We ran anisotropic Eliashberg theory in r²SCAN on MgZr3C2 (magnesium zirconium carbide) in No. 194 and found that its superconducting transition temperature from anisotropic Eliashberg theory in r2SCAN, including any correction for spin-orbit coupling is 0.0 K.
When Zr3BiTe in P21/m is calculated with Meep, on r²SCAN+rVV10, the wire-grid extinction ratio (ER) at λ = 193 nm is 20.9 dB and the TM transmittance of the wire-grid polarizer at 193 nm is 31 %.